According to MS-B86bl, Zn2TiSb [P4/mmm, no. 123] has a N(E) within ~0.2 eV of EF of 0.636 states/eV per atom.

According to DFT-LDA, WAg2Ni [Pmmm] has a N(E) within ~0.2 eV of EF of 0.796 states/eV per atom and an average vF of 3.185 10⁵ m/s.

According to HISS+SOC, MgAuCa2 [P4/mmm, no. 123] has a N(E) within ~0.2 eV of EF of 0.583 states/eV per atom and an average vF of 5.636 10⁵ m/s.

At the HSE06 hybrid DFT level, Ag2Au [C2/m, no. 12] (-2.25% biaxial strain in the (001) plane) shows a N(E) within ~0.2 eV of EF of 0.220 states/eV per atom, a ΔE vs. the undeformed cell of 9.495 meV/atom and an average in-plane stress (tensile positive) of -3.875 GPa.

At the HSE06 hybrid DFT level, GeTe3 [P4/mmm, no. 123] (remark: doubtful: the k-mesh, or the interpolation on it, may be too coarse) shows a N(E) within ~0.2 eV of EF of 0.287 states/eV per atom and an average vF of 15.06 10⁵ m/s.

According to r2SCAN meta-GGA, Cu5Zr [P6/mmm, no. 191] has a N(E) within ~0.2 eV of EF of 0.823 states/eV per atom, an isotropically averaged Drude plasma energy of 4.601 eV, a Drude plasma frequency for light polarized in the basal plane of 4.246 eV, a free-carrier plasma energy in the c direction of 5.239 eV, a directionally averaged resistivity–mean free path product of 8.639 10⁻¹⁶ Ω m² and a resistivity–mean free path product in the basal plane of 9.761 10⁻¹⁶ Ω m².

According to TM, WNbB [Cmcm, no. 63] has a N(E) within ~0.2 eV of EF of 0.315 states/eV per atom.

According to TM, ordered NiTe0.25S0.75 [Pm, no. 6] (+1.5% uniaxial strain along [100], other dimensions held) has a N(E) within ~0.2 eV of EF of 0.749 states/eV per atom.

According to SOGGA, ScSbS [P4/nmm, no. 129] has a N(E) within ~0.2 eV of EF of 0.353 states/eV per atom, a GH of 47.78 GPa, an isotropic Young's modulus in the Voigt–Reuss–Hill (VRH) scheme of 116.4 GPa, an elastic modulus C11 of 169.8 GPa, an elastic modulus C12 of 51.07 GPa and an elastic modulus C13 of 18.43 GPa.

According to r2SCAN meta-GGA, Zn2Ag3La [P6/mmm, no. 191] (on the lattice of LaPt3Zn2) has a N(E) within ~0.2 eV of EF of 0.494 states/eV per atom, an isotropically averaged Drude plasma energy of 5.287 eV, a Drude plasma frequency for light polarized in the basal plane of 4.308 eV, a free-carrier plasma energy in the c direction of 6.836 eV, a directionally averaged resistivity–mean free path product of 11.33 10⁻¹⁶ Ω m² and a resistivity–mean free path product in the basal plane of 14.93 10⁻¹⁶ Ω m².

According to GGA-PBEsol, In2Hf2N [R-3m, no. 166] has a N(E) within ~0.2 eV of EF of 0.381 states/eV per atom, a GH of 63.62 GPa, an isotropic Young's modulus in the Voigt–Reuss–Hill (VRH) scheme of 162.2 GPa, an elastic modulus C11 of 223.3 GPa, an elastic modulus C12 of 53.14 GPa and an elastic modulus C13 of 75.35 GPa.

At the GGA-PBEsol level, Mo4WTa [Cmmm, no. 65] (-1% biaxial strain in the (010) plane) shows a N(E) within ~0.2 eV of EF of 0.482 states/eV per atom, a ΔE vs. the undeformed cell of 5.400 meV/atom and an average in-plane stress (tensile positive) of -5.647 GPa.

According to GGA-PBEsol, SrNiBr6 [R-3m] (on the lattice of RaNiBr6) has a N(E) within ~0.2 eV of EF of 0.395 states/eV per atom.

At the HSE06 hybrid DFT level, AgAu2In2 [P-3m1, no. 164] shows a N(E) within ~0.2 eV of EF of 0.217 states/eV per atom.

At the GGA-PBEsol level, AlAgBa [P4/nmm, no. 129] (on the lattice of BaAgSn) shows a N(E) within ~0.2 eV of EF of 0.990 states/eV per atom, an isotropically averaged Drude plasma energy of 3.017 eV, a Drude plasma frequency for light polarized in the basal plane of 3.443 eV, a free-carrier plasma energy in the c direction of 1.895 eV, a directionally averaged resistivity–mean free path product of 18.99 10⁻¹⁶ Ω m² and a resistivity–mean free path product in the basal plane of 15.50 10⁻¹⁶ Ω m².

At the WC level, GaSc2YN [P4/mmm, no. 123] shows a N(E) within ~0.2 eV of EF of 0.442 states/eV per atom.

At the HSEsol level, Zn2Ru4TiGe [P4/mmm, no. 123] shows a N(E) within ~0.2 eV of EF of 0.643 states/eV per atom.

According to GGA-PBEsol, BeCuSn2As4 [I-42m] has a N(E) within ~0.2 eV of EF of 0.470 states/eV per atom, a GH of 23.91 GPa, an isotropic Young's modulus in the Voigt–Reuss–Hill (VRH) scheme of 64.17 GPa, an elastic modulus C11 of 88.78 GPa, an elastic modulus C12 of 60.36 GPa and an elastic modulus C13 of 56.48 GPa.

According to GGA-PBEsol, AlPt5Ge [P4/mmm, no. 123] has a N(E) within ~0.2 eV of EF of 0.460 states/eV per atom, a GH of 88.75 GPa, an isotropic Young's modulus in the Voigt–Reuss–Hill (VRH) scheme of 235.6 GPa, an elastic modulus C11 of 319.2 GPa, an elastic modulus C12 of 199.4 GPa and an elastic modulus C13 of 175.8 GPa.

At the GGA-PBEsol level, YIn3 [I4/mmm] shows a N(E) within ~0.2 eV of EF of 0.530 states/eV per atom, an average vF of 7.253 10⁵ m/s, an isotropically averaged Drude plasma energy of 5.793 eV, a Drude plasma frequency for light polarized in the basal plane of 5.622 eV, a free-carrier plasma energy in the c direction of 6.122 eV and a directionally averaged resistivity–mean free path product of 11.37 10⁻¹⁶ Ω m².

At the r2SCAN meta-GGA level, orthorhombic PtSi [Pnma] (+1.5% biaxial strain in the (100) plane) shows a N(E) within ~0.2 eV of EF of 0.232 states/eV per atom, a ΔE vs. the undeformed cell of 6.742 meV/atom and an average in-plane stress (tensile positive) of 4.603 GPa.

At the r²SCAN+SOC level, Cu2Ni3La [P6/mmm, no. 191] (-2.4% biaxial strain in the (0001) plane) shows a N(E) within ~0.2 eV of EF of 0.554 states/eV per atom, a ΔE vs. the undeformed cell of 14.22 meV/atom and an average in-plane stress (tensile positive) of -6.785 GPa.

According to SG4, Ni3Ge [I4/mmm, no. 139] has a N(E) within ~0.2 eV of EF of 0.670 states/eV per atom, an average vF of 3.616 10⁵ m/s, an isotropically averaged Drude plasma energy of 5.200 eV, a Drude plasma frequency for light polarized in the basal plane of 4.438 eV, a free-carrier plasma energy in the c direction of 6.460 eV and a directionally averaged resistivity–mean free path product of 8.552 10⁻¹⁶ Ω m².

At the DFT-LDA level, CoGe2N2S2 [C2/m, no. 12] (at 2 GPa) shows a N(E) within ~0.2 eV of EF of 0.365 states/eV per atom.